{"formula": "c-BN", "case": "N vacancy, charge +2, spin 1/2, about Td symmetry, nucleus: B with 4 N at 1.54 to 1.61 Å, 2.39 Å from the atom with the most spin, mean of 12 alike", "xc": "DFT-HSE06", "remark": "in a test radical the isotropic part was over 25% off the all-electron value", "isotropic ¹¹B hyperfine coupling constant [MHz]": 3.76, "dipolar hyperfine coupling T of ¹¹B (A∥ = a_iso + 2T) [MHz]": 0.72}